Simulation summary

wurtzite AlN (P63mc, hexagonal), substitutional W on the Al site, charge +2, spin 1/2, about Cs symmetry, nucleus: Al with 4 N at 1.85 to 1.99 Å, 3.05 Å from the atom with the most spin, mean of 2 alike by DD-PBE0 on HSE06 geometries (remark: the isotropic part lacks core polarization) -> ²⁷Al isotropic hyperfine coupling constant 7.67 MHz, ²⁷Al anisotropic hyperfine constant b (A∥ = a + 2b) 0.68 MHz
θ-Al2O3 (C2/m), Mg on Al's site next to N on O's site, charge +1, spin 1/2, on the O site with 3 Al at a mean 1.83 Å and the Al site with 6 O at a mean 1.93 Å, about C1 symmetry, nucleus: Al with 3 O at 1.72 to 1.76 Å and 1 N at 1.91 Å, 1.91 Å from the atom with the most spin by DD-PBE0 on HSE06 geometries (remark: the isotropic part lacks core polarization) -> ²⁷Al isotropic hyperfine coupling constant -26.1 MHz, ²⁷Al anisotropic hyperfine constant b (A∥ = a + 2b) 1.38 MHz